First-principles data

PBEsol ΔSCF on r2SCAN+rVV10 geometries predicts that a surface Zn atom (bonded to 3 F and O, and to Cl of the adsorbate; 1.4 Å below the adsorbate-free surface's top heavy atom) beside reacted AlCl3 (split into AlCl2 (on F and O) and Cl (on Zn)) on ZnO(10-10) (wurtzite), fluorinated, 11.9 F per square nanometre (coverage 0.75 per nm²) (remark: its lab check passed, but had no case like this; the surface is metastable, as it has a lower form; its calibration, in a metal, may not carry over; other products may be lower) has a Zn 2p3/2 binding energy (referenced to the vacuum level of the adsorbate-free surface, calibrated to one measured line) of 1028.34 eV. r2SCAN+rVV10//rev-vdW-DF2 gives NH adsorbed on the Ir (100) facet (remark: the same calculation in rev-vdW-DF2 missed its lab check) a formation energy relative to NH<sub>3</sub>(g) and H<sub>2</sub>(g) of -0.33 eV. detailed balance with unit sticking on optB88-vdW//rev-vdW-DF2 gives Co(CO)<sub>3</sub>(NO)* on Co/Si-terminated CoSi<sub>2</sub>(110) (remark: the same calculation in rev-vdW-DF2 missed its lab check on binding energies; a bond is so stretched that an adsorbate may be little more than its pieces; a ligand is bound by another atom than usual) a log10 of the rate constant for desorption in s⁻¹ at 200 °C of -6.0, a log10 of the rate constant for desorption in s⁻¹ at 300 °C of -1.7 and a log10 of the rate constant for desorption in s⁻¹ at 400 °C of 1.3. DFT-PBEsol gives diffusion of W along the boundary of a Σ7 (321)[-111] symmetric tilt bicrystal of fcc Rh (remark: the same calculation in r2SCAN missed its lab check) a segregation energy referenced to the solute's lowest-energy site in bulk Rh (negative values favor segregation) of -0.03 eV. DFT-r2SCAN gives a boron atom occupying a gallium lattice site neighboring a native nitrogen interstitial (B<sub>Ga</sub>–N<sub>i</sub>) in GaN (charge +2, Cs symmetry, local vibrational mode: the 2nd highest of 11) a KE(defect B)/KE(mode) of 0.66, a normalized kinetic energy distribution (KED) weight in the mode for a neighboring N atom 1.46 Å away from the defect's B of 0.18, a normalized kinetic energy distribution (KED) weight in the mode for a neighboring N atom 1.47 Å away from the defect's B of 0.14 and a tilt of the defect B atom's oscillation direction away from the c-axis of 32 degrees. DD-PBE0 on HSE06 geometries gives a magnesium atom occupying an indium lattice site neighboring a nitrogen atom occupying an oxygen lattice site (Mg<sub>In</sub>–N<sub>O</sub>) in cubic In<sub>2</sub>O<sub>3</sub> (charge +2, spin 1, on the In site with 6 O at a mean 2.19 Å, about C1 symmetry) a sum of In atomic spin populations of 0.05 electrons, a sum of Mg atomic spin populations of 0.01 electrons, a sum of N atomic spin populations of 1.24 electrons and a sum of O atomic spin populations of 0.71 electrons. DFT-PBEsol gives the band of the Si-O stretch of OH bonded to Hf and Si (one mode per cell) at the reacting site after the step O-HfCl(OH)2* + H2O → O-Hf(OH)3* + HCl (earlier: HfCl4 binds at O-H and loses Cl as HCl, then H2O replaces the grafted group's Cl with OH, releasing HCl (twice)) on (101)-oriented alpha-cristobalite SiO<sub>2</sub> with 4.9 Q3 Si-OH surface sites per nm² (1.6 nm² cell) (remark: the product may have lower forms) an average length of the stretching bonds of 1.679 Å. LC-ωPBE-D3(BJ)/SMD//B3LYP-D4 with no outer waters predicts that the aqueous equilibrium [Ga(C3H4N2)2(H2O)4]³⁺ + C3H4N2 ⇌ [Ga(C3H4N2)3(H2O)3]³⁺ + H2O (ligand, in any protonation state: imidazole) (remark: the same calculation in ωB97M-V/SMD missed its lab check; the method's mean absolute error on like measurements is 10.4 log units) has a log₁₀ K<sub>bind</sub> (25 °C) of 7.7.